[r2SCAN+rVV10 with HSE06 band edges] Ag2CdSnTe2Se2 (Fmm2, No. 42), V(Te), in the growth limit that most favours this defect (remark: further charges may be stable): formation energy with Fermi level at valence band top (charge 0) = 1.43 eV